| compound | system | theory | remark | result |
|---|---|---|---|---|
| OH-terminated amorphous Al2O3 (7.2 OH nm⁻²) | C atom (bonded to 2 H and 2 C; one of 2 alike) of intact adsorbed BuOH, coverage 0.90 per nm² | PBEsol ΔSCF on r2SCAN+rVV10 geometries | one small patch, and a learned potential made the glass; the surface is metastable, as it has a lower form | core-level C 1s binding energy (from the vacuum level of the adsorbate-free surface, calibrated to one measured line) 290.35 eV |
| OH-terminated amorphous SiO2 (4.1 OH nm⁻²) | C atom (in a molecule with no bond to the surface; bonded to 3 H and C; C-C 1.50 Å; one of 2 alike) of intact adsorbed (2,4-dimethylpentadienyl)(ethylcyclopentadienyl)ruthenium, coverage 0.69 per nm² | PBEsol ΔSCF on r2SCAN+rVV10 geometries | its lab check passed, but had no case like this; one small patch, and a learned potential made the glass; the surface is metastable, as it has a lower form | core-level C 1s binding energy (from the vacuum level of the adsorbate-free surface, calibrated to one measured line) 290.31 eV |
| Ru(0001)-(2×2) with 0.25 ML of O in hcp sites | C atom (bonded to 3 H and C; 4.5 Å above the adsorbate-free surface's top heavy atom) of intact adsorbed acetylacetone (enol), coverage 0.99 per nm² | RPBE ΔSCF on r2SCAN+rVV10 geometries | its lab check passed, but had no case like this; the hole is probably overscreened in this small cell; a charge-transfer final state, so the main line may lie higher | core-level C 1s binding energy (from the Fermi level, calibrated to one measured line) 285.96 eV |
| hydrogen-terminated silicon (110) with one hydrogen atom on each outermost silicon atom | C atom (in C2H5; bonded to 3 H and C) of reacted C2H4 (turned into C2H5 (with H from the slab, on Si)), coverage 0.80 per nm² | HSE06 ΔSCF on r2SCAN+rVV10 geometries | other products may be lower | core-level C 1s binding energy (from the vacuum level of the adsorbate-free surface, calibrated to one measured line) 289.43 eV |
| hydroxylated (-111) surface of monoclinic HfO2 with 2.3 terminal and 2.3 bridging OH groups per nm² | C atom (bonded to 3 H and In; one of 2 alike) of intact adsorbed InMe3, coverage 0.76 per nm² | HSE06 ΔSCF on r2SCAN+rVV10 geometries | its lab check passed, but had no case like this | core-level C 1s binding energy (from the vacuum level of the adsorbate-free surface, calibrated to one measured line) 288.76 eV |
| bare Mo(110) | C atom (bonded to H and 2 C, and to 3 Mo of the surface) of intact adsorbed HfCp2Me2, coverage 0.89 per nm² | RPBE ΔSCF on r2SCAN+rVV10 geometries | its lab check passed, but had no case like this; partly dissociated, with a bond stretched by over 18%; at best metastable, as a reacted form is lower | core-level C 1s binding energy (from the Fermi level, calibrated to one measured line) 284.89 eV |
| pristine Ir(111) | C atom (bonded to 3 H and N; one of 4 alike) of intact adsorbed SiMe2(NMe2)2, coverage 0.98 per nm² | RPBE ΔSCF on r2SCAN+rVV10 geometries | its lab check passed, but had no case like this | core-level C 1s binding energy (from the Fermi level, calibrated to one measured line) 285.51 eV |